Simulation summary

- Mg diffusion along the Σ13 (320)[001] symmetric tilt grain boundary in fcc Cu: DFT-r2SCAN (remark: this method missed its lab check) [001] diffusion activation energy, migration plus any defect formation 1.45 eV, [2-30] diffusion activation energy, migration plus any defect formation 1.76 eV, activation energy difference relative to bulk diffusion, along the easiest direction -0.34 eV, activation enthalpy of s·δ·D_gb relative to volume diffusion, lowest-energy direction -1.06 eV
- initially bare TiN(100), then modified (N replaced by 2 O: 5.6 per nm²), recoil ejection of TiO from the surface, kick along the outward normal to the group TiO as a whole with ligands that it shared with its neighbours, which has 1 Ti-N, 3 Ti-O and 1 O-Ti bonds to the surface and whose Ti is outermost, 0.71 nm² cell at 0 K, one trajectory after a recoil of 13.4 eV: r²SCAN molecular dynamics maximum substrate atom displacement at the moment of TiO escape 0.89 Å
- Ga-Zn-O in the amorphous phase (Ga:Zn at. ratio 1:5), O atom (bonded to 1 Ga and 2 Zn; 1.76 Å from the defect) at interstitial H (charge +1; as a hydroxyl; nearest metals Zn at 2.4 Å, Ga at 2.5 Å, Zn at 2.6 Å, Zn at 2.6 Å and Zn at 2.8 Å): DFT-r2SCAN (remark: not checked against measurements; a learned potential made the glass; includes a lasting rearrangement of the glass; without the cell's charged background, about 0.2 eV higher per unit of positive charge; with the core hole its sign may differ) initial-state O 1s core-level binding energy shift relative to the O average in the defect-free film 0.39 eV, defect-induced initial-state shift in the O 1s binding energy of the same atom 0.75 eV
- wurtzite ZnO (P63mc), N on O's site next to interstitial Zn, charge +1, C1 symmetry, local vibrational mode: the 3rd highest of 3 found about its light atoms, mostly of atoms other than the defect's N, in a phonon gap: DFT-r2SCAN squared amplitude of the normalized mass-weighted eigenvector on a Zn atom 1.93 Å from the defect N 0.17, squared amplitude of the normalized mass-weighted eigenvector on a Zn atom 1.98 Å from the defect N 0.13, squared amplitude of the normalized mass-weighted eigenvector on a Zn atom 2.04 Å from the defect N 0.12, squared amplitude of the normalized mass-weighted eigenvector on a Zn atom 2.02 Å from the defect N 0.05, squared amplitude of the normalized mass-weighted eigenvector on a Zn atom 1.96 Å from the defect N 0.03
- glassy Ga2O3, O atom (bonded to 3 Ga; 3.71 Å from the defect) at interstitial H (charge -1; as a hydroxyl; nearest metals Ga at 2.5 Å, Ga at 2.5 Å, Ga at 2.7 Å, Ga at 3.2 Å and Ga at 3.2 Å): LAK on r²SCAN geometries (remark: such values missed their lab check; a learned potential made the glass; metals trap two of the electrons) ¹⁷O quadrupolar coupling constant C_Q 5.34 MHz
- bare tetragonal SrTiO3(001), TiO2-ended, ordered monolayer of the alcohol C18H38O (R-OH → RO* + H*, R = octadecyl, H* on a surface anion), coverage 4.95 molecules nm⁻², 3 per surface cell: rev-vdW-DF2 (remark: not checked against measurements; protons moved, so the layer isn't quite the equation's product) ΔE_rxn per molecule (vs uncoated surface + gas, negative if favourable) -2.80 eV, ΔE_rxn per unit area (vs uncoated surface + gas, negative if exothermic) -13.8 eV/nm²
- glassy In2O3, In atom (neighbours O at 2.10, 2.19, 2.20 and 2.39 Å; H at 1.75 Å; nearest metal In at 3.41 Å; 1.75 Å from the defect) at an O vacancy with one H 2.8 Å away (charge -1; as H on metal; the missing O was bonded to 4 In; the metals nearest to the vacant site are In at 1.8 Å, In at 2.1 Å, In at 2.1 Å, In at 2.6 Å and In at 3.7 Å): r²SCAN ΔSCF (remark: not checked against measurements; a learned potential made the glass; it may ionize in a larger cell; metals trap two of the electrons, and in HSE06 such forms are almost never as stable as charge +1; without the cell's charged background, about 0.2 eV higher per unit of positive charge) In 3d XPS binding energy shift vs. the mean over In atoms in the defect-free film -0.06 eV
- otherwise clean GaN(10-10), strained by +1.5% in its plane, reaction CH3* + H* → CH4(g) (recombinative desorption) at two bonded surface atoms (Ga-CH3 and N-H), 1.35 nm² cell: transition-state theory on r²SCAN+rVV10 (remark: this method missed its lab check on barriers) decadic logarithm of the kinetic constant for passing over the barrier, k in s⁻¹, at 700 °C 1.6, decadic logarithm of the kinetic constant for passing over the barrier, k in s⁻¹, at 900 °C 3.6, decadic logarithm of the kinetic constant for passing over the barrier, k in s⁻¹, at 1100 °C 5.1